compound; symmetry; method; shear modulus μ [GPa]; Young's modulus E [GPa]
Cu2MgSiSeS3; Pmn21; r2SCAN meta-GGA; 29; 77
tetragonal GaHf4Si; P4/mcc; r2SCAN meta-GGA; 92; 226
hexagonal ZnTiZrN; P63mc; r2SCAN meta-GGA; 85; 213
K2As; R-3m; r2SCAN+rVV10; 10; 27